Calculated properties

BaAuGa11 (C2/m); r2SCAN; average QTAIM charge of Ba 1.22 e; average QTAIM charge of Au -0.92 e; average QTAIM charge of Ga -0.03 e
KNa2TlI4 (P2/m); r2SCAN+rVV10; average QTAIM charge of K 0.82 e; average QTAIM charge of Na 0.87 e; average QTAIM charge of Tl 0.58 e; average QTAIM charge of I -0.79 e
dittmarite-type NH4MnPO4·H2O; r2SCAN+U+rVV10; average QTAIM charge of N -1.21 e; average QTAIM charge of H 0.55 e; average QTAIM charge of Mn 1.59 e; average QTAIM charge of P 3.86 e; average QTAIM charge of O -1.50 e
Rb2KYCl6 (P21/c); r2SCAN+rVV10; average QTAIM charge of Rb 0.88 e; average QTAIM charge of K 0.85 e; average QTAIM charge of Y 2.18 e; average QTAIM charge of Cl -0.80 e
A15 Cr3Si; r2SCAN; average QTAIM charge of Cr 0.31 e; average QTAIM charge of Si -0.93 e
B1 LiF; r2SCAN; average QTAIM charge of Li 0.91 e; average QTAIM charge of F -0.91 e
RbCuBr2F (P2_1/m); r2SCAN+U+rVV10; average QTAIM charge of Rb 0.87 e; average QTAIM charge of Cu 1.01 e; average QTAIM charge of Br -0.56 e; average QTAIM charge of F -0.77 e
La3Bi2Te (Immm); r2SCAN+rVV10; average QTAIM charge of La 1.54 e; average QTAIM charge of Bi -1.61 e; average QTAIM charge of Te -1.40 e
NaY2RuO6 (P2_1/c); r2SCAN; average QTAIM charge of Na 0.86 e; average QTAIM charge of Y 2.25 e; average QTAIM charge of Ru 2.11 e; average QTAIM charge of O -1.24 e
Ba4SrPd2 (Ima2); r2SCAN; average QTAIM charge of Ba 0.81 e; average QTAIM charge of Sr 0.41 e; average QTAIM charge of Pd -1.83 e
AgCu2F6 (C2/m); r2SCAN+U; average QTAIM charge of Ag 1.30 e; average QTAIM charge of Cu 1.44 e; average QTAIM charge of F -0.70 e
Fe2VAl (P4/mmm); r2SCAN; average QTAIM charge of Fe -1.44 e; average QTAIM charge of V 1.00 e; average QTAIM charge of Al 1.89 e
Pt2AuZn8 (Immm); r2SCAN; average QTAIM charge of Pt -1.18 e; average QTAIM charge of Au -0.93 e; average QTAIM charge of Zn 0.41 e
La2Cu2Al (P4/mbm); r2SCAN; average QTAIM charge of La 1.28 e; average QTAIM charge of Cu -0.97 e; average QTAIM charge of Al -0.62 e
Co3Rh2Se8 (C2/m); r2SCAN; average QTAIM charge of Co 0.63 e; average QTAIM charge of Rh 0.27 e; average QTAIM charge of Se -0.30 e
Sr2Cu3ZnGe4 (P-4m2); r2SCAN; average QTAIM charge of Sr 1.37 e; average QTAIM charge of Cu -0.25 e; average QTAIM charge of Zn 0.11 e; average QTAIM charge of Ge -0.52 e
La5B2N6 (C2/m); r2SCAN; average QTAIM charge of La 1.82 e; average QTAIM charge of B 1.26 e; average QTAIM charge of N -1.94 e
Na3LiBe2H8 (P-3m1); r2SCAN; average QTAIM charge of Na 0.87 e; average QTAIM charge of Li 0.88 e; average QTAIM charge of Be 1.61 e; average QTAIM charge of H -0.84 e
Ba2Pd6ZnB (R-3m); r2SCAN; average QTAIM charge of Ba 1.25 e; average QTAIM charge of Pd -0.46 e; average QTAIM charge of Zn 0.12 e; average QTAIM charge of B 0.15 e
Ir4Zn2SnGe (P4/mmm); r2SCAN; average QTAIM charge of Ir -0.77 e; average QTAIM charge of Zn 0.65 e; average QTAIM charge of Sn 1.04 e; average QTAIM charge of Ge 0.73 e
La3Al2Ge2 (Immm); r2SCAN; average QTAIM charge of La 1.25 e; average QTAIM charge of Al 0.24 e; average QTAIM charge of Ge -2.11 e
Ti2AgN (Pmmn); r2SCAN; average QTAIM charge of Ti 1.37 e; average QTAIM charge of Ag -0.78 e; average QTAIM charge of N -1.95 e
Fe2RuRh9 (P4/mmm); r2SCAN; average QTAIM charge of Fe 0.77 e; average QTAIM charge of Ru 0.25 e; average QTAIM charge of Rh -0.20 e
Ba3Pd4Sn2 (C2/m); r2SCAN; average QTAIM charge of Ba 1.22 e; average QTAIM charge of Pd -0.81 e; average QTAIM charge of Sn -0.21 e